Task: estimate the r2SCAN result for the (211) cubic NbC surface (#225) (15.6 Å slab, relaxed in the 1×1 cell, a cut that shares one atomic plane's atoms between the two sides, with C outermost on one side and Nb on the other, on the side cut with Nb outermost, for the C atom 0.61 Å below the outermost atom) (remark: may depend on the slab's thickness; r2SCAN probably overstates the clean faces' magnetism).
Answer: out-of-plane displacement Δz from the bulk site (positive outward) 0.11 angstrom, in-plane shift Δr∥ from the bulk lattice site 0.02 angstrom, partial charge from Bader analysis -1.70 e and nearest C–Nb separation 2.095 angstrom